First-principles data

r2SCANh predicts that tetragonal PbTiO3 (P4mm) (+3% uniaxial strain along [110]) has a calculated band gap of 2.7 eV.
r²SCAN gives monoclinic Ge3Si2C3 (Pm, no. 6) a calculated band gap of 0.0 eV.
GGA-PBE gives rhombohedral Fe3In2 (R-3m, no. 166) (biaxial ε∥ = +1%, (0001) plane) a calculated band gap of 0.0 eV.
Experiment gives GeS (orthorhombic, Pnma) a band gap of 1.8 eV. GW (G0W0@PBE) gives rhombohedral germanium(II) sulfide (R3m, no. 160) (remark: doubtful: the gap is so narrow that the bands may be crossed or inverted) a calculated band gap of 0.1 eV.